Simulation summary

SevenNet-l3i5 (machine-learned potential) predicts that Ca₄K₂RbCsAs₄ (I4mm) (remark: without LO-TO splitting) has a highest zone-center phonon frequency of 232 cm⁻¹.
MACE-MPA-0 (machine-learned potential) gives Ni₆TiSb (P4/mmm) (remark: without LO-TO splitting) a highest zone-center phonon frequency of 268 cm⁻¹.
PET-MAD-S 1.6 (machine-learned potential) gives NaCaP (F-43m) (remark: without LO-TO splitting) a highest zone-center phonon frequency of 239 cm⁻¹.
PET-OMat-S (machine-learned potential) predicts that AuGa₂InP₄ (P-42m) (remark: without LO-TO splitting) has a highest zone-center phonon frequency of 337 cm⁻¹.
SevenNet-l3i5 (machine-learned potential) predicts that MgLa2HfO6 (R3) (remark: without LO-TO splitting) has a highest zone-center phonon frequency of 680 cm⁻¹.
GAM predicts that MgTl2CdF6 (P4/mmm) (remark: without LO-TO splitting) has a highest zone-center phonon frequency of 487 cm⁻¹.
r2SCAN+D3(BJ) gives C₇H₉N (C2/c) (at a pressure of 1.5 GPa) (remark: without LO-TO splitting) a highest zone-center phonon frequency of 3165 cm⁻¹.
rev-vdW-DF2 gives MgPbPF (P4/nmm) (remark: without LO-TO splitting) a highest zone-center phonon frequency of 362 cm⁻¹.